First-principles data

crystal; symmetry; functional; lowest optical phonon at the zone centre (negative if imaginary) [cm⁻¹]
Cu2ZnPbS4; #121; SevenNet-0 (machine-learned potential); 56.49